First-principles data

Mn₅Pd [P6̄2m]
functional: DFT (PBEsol)
formation energy: 0.05 eV/atom

Ba₃ZnO₄ [R3̄c]
functional: AM05
formation energy: -2.41 eV/atom

BaSn2O5 [C2/m]
functional: DFT (PBEsol)
formation energy: -2.04 eV/atom

Ti4VN4 [I4/m]
functional: HSE06 hybrid DFT
formation energy: -1.65 eV/atom

AlGa3Sb2As2 [R3m]
functional: MACE-MPA-0 (machine-learned potential)
formation energy: -0.25 eV/atom

CaLaPd₂As₂ [P3̄m1]
functional: MS-PBEl
formation energy: -1.17 eV/atom

CdZn6S7 [R3m]
functional: DFT (PBEsol)
formation energy: -0.77 eV/atom

Ag2CdSiS4 [I-42m]
functional: r2SCAN meta-GGA
formation energy: -0.57 eV/atom